DFT results

With HSE06, we obtain for orthorhombic Li12C2O5 (Pmmm, no. 47) a theoretical energy gap of 4.22 eV.
Calculations on LaAu2In (Cmcm) with PBE yield a theoretical energy gap of 0.00 eV.
Calculations on rhombohedral barium fluorosilicate (R-3m, no. 166) with HSE06 yield a theoretical energy gap of 10.04 eV.
Calculations on orthorhombic CsTlWO4 (Pnma, no. 62) with HSEsol yield a theoretical energy gap of 4.81 eV.
Calculations on orthorhombic iron tetrafluoride (Cmmm, no. 65) with r2SCAN yield a theoretical energy gap of 0.97 eV.
With HSE06, we obtain for triclinic KSbSe3 (P-1, no. 2) a theoretical energy gap of 1.56 eV.
With r²SCAN+D4, we obtain for monoclinic S3Cl (C2/m, no. 12) a theoretical energy gap of 2.19 eV.
With HSE06, we obtain for KAlO2 (Fd-3m) a theoretical energy gap of 4.56 eV.